bare, unpassivated (001) surface of the monoclinic polymorph of HfO2, surface Hf atom (bonded to 6 O and H; 1.0 Å below the adsorbate-free surface's top heavy atom) beside reacted Si2H6 (split into H5Si2 (on Hf and O) and H (on Hf)), coverage 0.95 per nm²
functional: PBEsol ΔSCF on r2SCAN+rVV10 geometries
remark: its lab check passed, but had no case like this; the surface is metastable, as it has a lower form; its calibration, in a metal, may not carry over; other products may be lower; less sure for a transition metal in a compound
Hf 4f7/2 binding energy (referenced to the vacuum level of the adsorbate-free surface, calibrated to one measured line): 21.53 eV